r²SCAN-D4//ωB97X-D3(BJ) predicts that gaseous CoEt(CO)4 (name: tetracarbonyl(ethyl)cobalt) (remark: not checked against measurements; the double hybrid and the other functionals disagree) has a vertical IE of 8.59 eV, an adiabatic ionization potential of 8.02 eV and an adiabatic electron affinity (rearranged anion) of 1.44 eV.
r²SCAN-D4//ωB97X-D3(BJ) gives gaseous P(NH2)(OtBu)2 (name: aminobis(tert-butoxy)phosphine) (remark: not checked against measurements) a vertical IE of 7.90 eV and an adiabatic ionization potential of 6.97 eV.
CCSD(T)//ωB97X-D3(BJ) gives gaseous Al(allyl)3 (name: tris(allyl)aluminium) (remark: not checked against measurements) a vertical IE of 8.35 eV, an adiabatic ionization potential with rearrangement of the cation of 7.77 eV, an adiabatic electron affinity (rearranged anion) of 0.30 eV and a vertical photodetachment energy of the anion in its rearranged form of 1.27 eV.
B2GP-PLYP-D3(BJ)//ωB97X-D3(BJ) predicts that gaseous Co(iPr-amd)2 (name: bis(N,N'-diisopropylacetamidinato)cobalt) (remark: not checked against measurements; not a one-electron transition, so may not be a spectrum's first strong band) has a vertical IE of 6.95 eV.
CCSD(T)//ωB97X-D3(BJ) gives gaseous Mo(NCMe)2 (name: bis(acetonitrile)molybdenum) (remark: not checked against measurements) a vertical IE of 7.57 eV, an E(neutral) − E(anion) with both at the neutral equilibrium geometry of 0.91 eV and a vertical electron detachment energy of the anion of 1.93 eV.
B2GP-PLYP-D3(BJ)//ωB97X-D3(BJ) gives gaseous SeCl(OSiMe3) (name: chloro(trimethylsiloxo)selenium) (remark: not checked against measurements) a vertical IE of 8.57 eV, an adiabatic ionization potential of 8.12 eV, an E(neutral) − E(anion) with both at the neutral equilibrium geometry of 0.09 eV, an electron affinity E(optimized neutral) − E(optimized anion) of 1.86 eV and a vertical electron detachment energy of the anion of 3.47 eV.
ωB97M-V//ωB97X-D3(BJ) gives gaseous PtMe2(PMe3) (name: dimethyl(trimethylphosphine)platinum) (remark: not checked against measurements) a vertical IE of 7.66 eV, an adiabatic ionization potential of 7.12 eV, an E(neutral) − E(anion) with both at the neutral equilibrium geometry of 0.06 eV, an electron affinity E(optimized neutral) − E(optimized anion) of 0.37 eV and a vertical electron detachment energy of the anion of 0.64 eV.
B2GP-PLYP-D3(BJ)//ωB97X-D3(BJ) predicts that gaseous ScCl2(NHtBu) (name: (tert-butylamido)dichloroscandium) (remark: not checked against measurements) has a vertical IE of 9.17 eV, an adiabatic ionization potential with rearrangement of the cation of 8.26 eV, an E(neutral) − E(anion) with both at the neutral equilibrium geometry of 0.82 eV, an electron affinity E(optimized neutral) − E(optimized anion) of 1.04 eV and a vertical electron detachment energy of the anion of 1.24 eV.
r²SCAN-D4//ωB97X-D3(BJ) gives gaseous AsMe2(NHtBu) (name: (tert-butylamino)dimethylarsine) (remark: not checked against measurements) a vertical IE of 8.01 eV and an adiabatic ionization potential of 7.19 eV.
CCSD(T)//ωB97X-D3(BJ) predicts that gaseous In(NHMe)3 (name: tris(methylamido)indium) (remark: not checked against measurements) has a vertical IE of 8.13 eV, an adiabatic ionization potential of 7.62 eV, an electron affinity E(optimized neutral) − E(optimized anion) of 0.56 eV and a vertical electron detachment energy of the anion of 1.21 eV.
PBE0-D3(BJ)//ωB97X-D3(BJ) predicts that gaseous As(NEt2)2(OH) (name: bis(diethylamino)(hydroxy)arsine) (remark: not checked against measurements) has a vertical IE of 7.42 eV and an adiabatic ionization potential of 7.01 eV.
r²SCAN-D4//ωB97X-D3(BJ) gives gaseous Cr(CO)4(NCMe) (name: (acetonitrile)tetracarbonylchromium) (remark: not checked against measurements; the double hybrid and the other functionals disagree) a vertical IE of 7.36 eV and an E(neutral) − E(anion) with both at the neutral equilibrium geometry of 1.21 eV.
CCSD(T)//ωB97X-D3(BJ) gives gaseous YCl2(OSiMe3) (name: dichloro(trimethylsiloxo)yttrium) (remark: not checked against measurements) a vertical IE of 10.39 eV, an adiabatic ionization potential of 9.29 eV and an E(neutral) − E(anion) with both at the neutral equilibrium geometry of 1.07 eV.
B2GP-PLYP-D3(BJ)//ωB97X-D3(BJ) predicts that gaseous Mn(SiH3)(CO)5 (name: pentacarbonyl(silyl)manganese) (remark: not checked against measurements; the double hybrid and the other functionals disagree) has a vertical IE of 9.88 eV and an adiabatic ionization potential of 9.66 eV.
r²SCAN-D4//ωB97X-D3(BJ) predicts that gaseous Ni(OH)(hfac) (name: (hexafluoroacetylacetonato)(hydroxo)nickel) (remark: not checked against measurements; an electronic state is unsure; this method's vertical and adiabatic electronic energies are in an impossible order, so at least one is poor) has a vertical IE of 9.28 eV.
r²SCAN-D4//ωB97X-D3(BJ) gives gaseous WCl5(NiPr2) (name: pentachloro(diisopropylamido)tungsten) (remark: not checked against measurements) a vertical IE of 8.98 eV, an E(neutral) − E(anion) with both at the neutral equilibrium geometry of 3.11 eV, an electron affinity E(optimized neutral) − E(optimized anion) of 3.36 eV and a vertical electron detachment energy of the anion of 3.42 eV.
PBE0-D3(BJ)//ωB97X-D3(BJ) gives gaseous BMe2(NiPr2) (name: (diisopropylamino)dimethylborane) a vertical IE of 8.41 eV.
ωB97M-V//ωB97X-D3(BJ) predicts that gaseous ScCl3(thf) (name: trichloro(tetrahydrofuran)scandium) (remark: not checked against measurements) has a vertical IE of 10.77 eV, an adiabatic ionization potential of 9.81 eV, an electron affinity E(optimized neutral) − E(optimized anion) of 0.59 eV and a vertical electron detachment energy of the anion of 1.35 eV.
PBE0-D3(BJ)//ωB97X-D3(BJ) predicts that gaseous Sb(SMe)3 (name: tris(methanethiolato)antimony) (remark: not checked against measurements) has a vertical IE of 8.17 eV, an adiabatic ionization potential of 7.78 eV, an electron affinity E(optimized neutral) − E(optimized anion) of 0.79 eV and a vertical electron detachment energy of the anion of 1.99 eV.
ωB97M-V//ωB97X-D3(BJ) gives gaseous SbCl2(NHtBu) (name: (tert-butylamido)dichloroantimony) (remark: not checked against measurements) a vertical IE of 9.06 eV, an electron affinity E(optimized neutral) − E(optimized anion) of 1.49 eV and a vertical electron detachment energy of the anion of 2.93 eV.
CCSD(T)//ωB97X-D3(BJ) predicts that gaseous GaCpCl2 (name: dichloro(cyclopentadienyl)gallium) (remark: not checked against measurements) has a vertical IE of 9.35 eV, an adiabatic ionization potential with rearrangement of the cation of 8.64 eV, an adiabatic electron affinity (rearranged anion) of 1.46 eV and a vertical photodetachment energy of the anion in its rearranged form of 2.96 eV.
CCSD(T)//ωB97X-D3(BJ) gives gaseous Pt(O2CH)2 (name: bis(formato)platinum) (remark: not checked against measurements) a vertical IE of 9.59 eV, an adiabatic ionization potential of 9.43 eV, an E(neutral) − E(anion) with both at the neutral equilibrium geometry of 0.33 eV, an adiabatic electron affinity (rearranged anion) of 1.80 eV and a vertical photodetachment energy of the anion in its rearranged form of 3.88 eV.
CCSD(T)//ωB97X-D3(BJ) gives gaseous ScCl2(OtBu) (name: (tert-butoxo)dichloroscandium) (remark: not checked against measurements) a vertical IE of 10.59 eV, an adiabatic ionization potential of 9.76 eV, an E(neutral) − E(anion) with both at the neutral equilibrium geometry of 0.91 eV, an electron affinity E(optimized neutral) − E(optimized anion) of 1.11 eV and a vertical electron detachment energy of the anion of 1.37 eV.